Compound & Symmetry & System & Theory & Remark & Result \\
\hline
ordered Sn$_{0.1875}$Ge$_{0.75}$Si$_{0.0625}$ & P3m1, #156 & substitutional C impurity at the Sn site (site 2 of 3), 1 in 9 & LC-ωPBE & doubtful & computed maximum gap around the Fermi energy 4.122 eV; computed HOMO-LUMO energy gap ΔE$_{HL}$ 4.122 eV \\
Ba$_2$MgZn$_3$Al$_4$ & P$\bar{4}$m2, #115 & neutral Ba vacancy, 30-atom cell & HISS & - & DOS near E$_F$ (about ±0.4 eV) 0.436 states/eV per atom \\
SrYPd$_2$ & Pm, #6 & - & MS0 & doubtful: it includes the strain energy of another functional's geometry & enthalpy of mixing ΔH$_{mix}$ from the Cmcm end members YPd and SrPd 66.76 meV/atom \\
Y$_2$Ag$_2$Sn(100) & P4/mbm, #127 & 3.8 Å film & HSE06 & doubtful: it includes the strain energy of another functional's geometry & surface energy γ 1.0 J/m^2 \\
Au$_3$Cu$_3$Ga(0001) & P6$_3$/m, #176 & 11.2 Å film & vdW-DF-cx & - & DOS near E$_F$ (about ±0.2 eV) 0.324 states/eV per atom \\
MoFe$_2$B$_4$(001) & Immm, #71 & 18.8 Å film & GGA-PBEsol & - & DOS near E$_F$ (about ±0.2 eV) 0.514 states/eV per atom; spin polarisation in the vicinity of the Fermi level -54.55 %; maximum site-projected spin moment 1.634 Bohr magnetons \\
Co2AgCu & R3m & - & GGA-PBEsol & - & lowest ω$_{opt}$(Γ) (< 0 if imaginary) 66.48 cm-1 \\
Ge$_2$As$_2$Te$_5$ & P$\bar{3}$m1, #164 & substitutional Bi impurity at the As site, 1 in 8 & rev-vdW-DF2 & - & substitution energy E$_{sub}$ -0.4 eV \\
Rb$_2$MgCl$_2$Br$_2$(001) & I4/mmm, #139 & 8.4 Å film & GGA-PBEsol & - & ionization potential 6.1 eV \\
Hf$_2$Te$_3$ & R$\bar{3}$, #148 & - & r2SCAN+SOC & doubtful: it includes the strain energy of another functional's geometry & formation enthalpy -0.9 eV per atom \\
Ag$_2$SnTiS$_4$(010) & Pmn2$_1$, #31 & 13.1 Å film & GGA-PBEsol & - & ionization potential 5.5 eV \\
TlHSnF$_6$ & P1, #1 & neutral Tl vacancy, 36-atom cell & DD-RSH-CAM & - & computed HOMO-LUMO energy gap ΔE$_{HL}$ 4.101 eV; net magnetic moment of the simulation cell (spin only) 1 Bohr magnetons; maximum site-projected spin moment 0.391 Bohr magnetons \\